Calculated properties

Compound; Symmetry; Theory; Remark; Mixing energy relative to ZnO and ZnS in the F4̄3m structure [meV/atom]
OS₃Zn₄; #215; r²SCAN; doubtful: it includes the strain energy of another functional's geometry; 76.64